- zinc impurity at the (101̄3)[12̄10] symmetric tilt boundary in hexagonal close-packed ruthenium, most open Ru substitutional site, solute coverage 1/0.67 nm⁻²: r2SCAN (remark: this method missed its lab check) segregation energy relative to a substitutional site in bulk Ru (negative = favorable segregation) -0.43 eV